First-principles data

According to DD-PBE0, interstitial H in amorphous InGaZnO4 (cooled at 3 K/ps) (remark: a learned potential made the glass; not checked against measurements) has a standard deviation across defect sites of the +1/-1 thermodynamic transition level (non-hydride configurations excluded at charge -1) of 0.15 eV.

At the HISS level, one H sitting in an O vacancy of amorphous In-Zn oxide having In:Zn = 1:2 (remark: a learned potential made the glass; not checked against measurements; some of its traps are shallow in r2SCAN, and may ionise in a larger cell) shows a site-to-site variation (standard deviation) of the +1/-1 defect level of 0.28 eV and a site-to-site variation (standard deviation) of the +1/-1 level, after any energetically favourable hop at each charge of 0.25 eV.